{"compound": "orthorhombic SrI2", "space_group": "No. 61", "system": "(010)-oriented surface", "method": "r2SCAN meta-GGA", "surface energy γ [J/m^2]": 0.21}
{"compound": "LiZnAsO4", "space_group": "I-4", "system": "(100) surface", "method": "r2SCAN+rVV10", "surface energy γ [J/m^2]": 0.79}
{"compound": "rhombohedral Al2Cd2O5", "space_group": "No. 160", "method": "HSE06 hybrid DFT", "min[E_CB2(k) − E_CB1(k)] for k near the CBM (HSE06, up to 5 eV) [eV]": 1.65}
{"compound": "orthorhombic MgBaTe2O7", "space_group": "No. 40", "system": "(010)-oriented surface", "method": "HSE06, as a correction to r2SCAN+rVV10", "ionization energy I from DFT-HSE06 [eV]": 6.05, "depth of the HSE06 conduction band edge below the vacuum level at the most stable surface [eV]": 1.95}
{"compound": "monoclinic RuTa11Si24", "space_group": "No. 5", "system": "(111)-oriented surface", "method": "r2SCAN meta-GGA", "surface energy γ [J/m^2]": 1.97}
{"compound": "orthorhombic Hg2SiO4", "space_group": "No. 70", "method": "r2SCAN+D4", "lowest Γ-point optical vibrational wavenumber [cm^-1]": 53, "maximum phonon frequency ω_max at Γ (with NAC) [cm^-1]": 977, "out-of-plane static relative permittivity εr": 9.01}
{"compound": "orthorhombic Sn2La", "space_group": "No. 65", "method": "r2SCAN+rVV10", "E_form [eV per atom]": -0.75}
{"compound": "monoclinic Na2CN2", "space_group": "No. 12", "method": "r2SCAN+rVV10", "minimum energy separation to the next conduction band for states near the CBM [eV]": 2.86, "lightest principal electron mass [m_0]": 0.60, "m*e along the heaviest axis [m_0]": 0.93, "splitting between the spin-up and spin-down conduction band minima [eV]": 0.00, "vertical energy gap from the conduction band edge to the next band up [eV]": 2.97, "minimum splitting between the top two valence bands near the VBM [eV]": 0.12}
{"compound": "chalcopyrite CuBS2", "method": "r2SCAN meta-GGA", "E_form [eV per atom]": -0.45}
{"compound": "Cu2GeSe2S", "space_group": "Cc", "method": "HSE06 hybrid DFT", "calculated Eg [eV]": 0.87}
{"compound": "cubic WCoBa2O6", "space_group": "No. 225", "system": "(110)-oriented surface", "method": "r2SCAN meta-GGA", "surface energy γ [J/m^2]": 0.98}
{"compound": "tetragonal Sn2GaLa5", "space_group": "No. 140", "method": "r2SCAN meta-GGA", "maximum atomic magnetic moment μ_max [μ_B]": 0.35, "saturation magnetization [T]": 0.12, "magnitude of the spin polarisation of the Fermi-level density of states [%]": 44, "magnetic energy difference ΔE = E_other − EFM (lowest-energy other order) [meV per magnetic atom]": 7}